Calculated properties

Calculations on the reaction Ni(tmeda)Cl2* + SiCl3* → Ni(tmeda)Cl* + SiCl4* on Ni/Si-terminated NiSi(111) (tmeda: tetramethylethylenediamine) with rev-vdW-DF2 (remark: this method missed its lab check; the path may rise further; only an estimate, as no saddle converged) yield an activation energy Ea (reference: reactants adsorbed separately) of 0.45 eV.
Calculations on a vacancy–aluminum defect pair (V_N–Al_Si) in β-trisilicon tetranitride (P6_3/m) (charge -1, spin 1/2, on the N site with 3 Si at a mean 1.73 Å, about Cs symmetry, nucleus: Al with 3 N at 1.87 to 1.89 Å, part of the defect, 2.72 Å from the atom with the most spin) with DD-PBE0 on HSE06 geometries (remark: the isotropic part lacks core polarization) yield an isotropic hyperfine parameter a for ²⁷Al of -46.9 MHz and a ²⁷Al anisotropic hyperfine constant b (A∥ = a + 2b) of 6.60 MHz.
With HSE06 (relaxed in HSE06), we obtain for chlorine substituting for oxygen in amorphous indium gallium oxide with In:Ga = 1:5 (at an O site originally bonded to Ga at 1.89 Å, Ga at 1.93 Å, Ga at 2.06 Å, Ga at 2.28 Å, Fermi level at the conduction band minimum, against ½Cl2 and ½O2) (remark: a learned potential made the glass; not checked against measurements; one site in one model; includes a lasting rearrangement of the glass) a defect formation energy E^f[X^q] for q = -1 of 3.27 eV.
Calculations on Si-N bond breaking in silicon nitride (modeled by the cluster Si(NH2)3-NHSiH3) by H2O with assistance from 1,2-ethanediamine in aqueous solution (3 further explicit waters, etchant at 1 mol/L, associative path) with LC-ωPBE-D3(BJ)/SMD//B3LYP-D4 (remark: this method missed its lab check; probably overstates the barrier, as another protonated group would leave first; ωB97M-V's Si-N barriers are far below those from measured etch rates) yield a largest free energy barrier at 25 °C measured from the reactants or any preceding minimum of 65.5 kJ/mol and a log10 of the Eyring rate constant per bond (s⁻¹) at 25 °C and 1 M etchant of 1.3.
Calculations on a suspended (10-10)-oriented film, 0.7 nm in thickness, of Ru (elemental ruthenium) (P6_3/mmc) (6 atomic layers, both faces Ru-terminated and cut 0.78 Å above the next layer, with 8.7 H atoms/nm² adsorbed in an ordered layer on the top face, 300 K, current along [0001]) with DFT (r2SCAN) (remark: not checked against measurements; magnetic here, unlike the bulk, perhaps spuriously; functionals differ widely on its moments) yield a width-normalized ballistic conductance of 9.07 G₀/nm, a ballistic conductance per unit cross-sectional area of 0.999 ×10¹⁵ S/m², a ballistic conductance per area normalized to the bulk value of 0.595, a σ/σ_bulk (same constant τ) of 0.342, a percentage of ballistic conductance carried by majority-spin electrons of 54 % and a ballistic conductance normalised by that of the bare film for the same transport direction of 0.882.
Calculations on SiFI2(ads) → SiI2(ads) + F(ads) on Si-terminated IrSi(011) (axes b < a < c) with optB88-vdW//rev-vdW-DF2 (remark: the same calculation in rev-vdW-DF2 missed its lab check) yield an intrinsic activation energy of the surface step, from the adsorbed reactant of 0.46 eV.
Calculations on NbO(OH)2(H2O)3⁺ (aq) (distorted octahedral, singlet) with ωB97M-V/SMD//B3LYP-D4 with no outer waters yield an orbital energy of the HOMO of -11.455 eV, a LUMO energy (may be a diffuse state) of 0.440 eV, a solvation free energy (continuum model) of -406.2 kJ/mol and a μ about the COM of 13.48 D.
Calculations on the elementary step IrCl(CO)* + * → IrCl* + CO* on Ir(111) with optB88-vdW//rev-vdW-DF2 (remark: this method puts whole depositions too far uphill) yield a ΔrE for separately adsorbed species of -0.31 eV.